Simulation summary

With r2SCAN, we obtain for Ag9GaS6 (P1) a D_calc of 6.49 g/cm³.

Calculations on Ba2Pd3AuIn4 (P-4m2) with r2SCAN yield a D_calc of 8.25 g/cm³.

With r2SCAN, we obtain for La₂Pt₄ZnSn₃ (P4̄m2) a D_calc of 11.2 g/cm³.

With r2SCAN, we obtain for CaNbO₃ (R3̄c) a D_calc of 4.86 g/cm³.

With r2SCAN, we obtain for Ba₂ScTiS₆ (R3̄m) a D_calc of 3.88 g/cm³.

With r2SCAN, we obtain for Ti₂AgIn₄ (I4/mmm) (remark: elastically unstable) a D_calc of 7.22 g/cm³.

With r2SCAN, we obtain for DyNiSb₂ (P4/nmm) a D_calc of 8.75 g/cm³.

With r²SCAN+U, we obtain for BaLa3Cr3TiO12 (Pmmm) a D_calc of 6.61 g/cm³.

With r2SCAN, we obtain for Cu₂Cr₃NbS₈ (C2) a D_calc of 4.27 g/cm³.

Calculations on Cu2FeSn3S8 (R-3m) with r2SCAN yield a D_calc of 4.72 g/cm³. Experiment gives Cu2FeSn3S8 (rhodostannite, tetragonal, I41/a) a density of 4.79 g/cm³ (calculated from lattice parameters, X-ray).

Calculations on BiTeSe (C2/m) with r²SCAN+rVV10 (remark: elastically unstable) yield a D_calc of 7.00 g/cm³.

With r²SCAN+rVV10, we obtain for Ba₂SiAs₃ (Cmce) a D_calc of 4.94 g/cm³.

Calculations on CrCo (P4/mmm) with r2SCAN yield a D_calc of 7.76 g/cm³.

Calculations on AgSnTeSe₄ (Imma) with r²SCAN+rVV10 yield a D_calc of 5.92 g/cm³.

Calculations on Sc₅Ni₂Ga₅ (C2/m) with r2SCAN yield a D_calc of 5.51 g/cm³.

With r²SCAN+rVV10, we obtain for SrAu₂Sb₂ (P4/nmm) a D_calc of 9.45 g/cm³.